Computed values

Task: estimate the r²SCAN+rVV10 result for a surface Ga atom (bonded to 3 N, and to N of the adsorbate; 0.1 Å below the adsorbate-free surface's top heavy atom; one of 2 alike) beside intact adsorbed N2H4 on clean (10-10) surface of GaN (coverage 1.01 per nm²).
Answer: min. Ga-N bond distance 1.84 Å, max. Ga-N bond distance 1.94 Å and Ga–N bond length to the adsorbate 2.18 Å